| Formula | Symmetry | Method | Result |
|---|---|---|---|
| Nb4Se | P4_2/m | r2SCAN+rVV10 | net magnetization 0.0 μB per atom |
| Ra2LaOsO6 | P6_3mc | r2SCAN | highest magnetic moment on any atom 1.34 μB; μ_0M 0.00 T; energetic preference for ferromagnetism over the lowest-lying alternative ordering -18 meV per magnetic atom |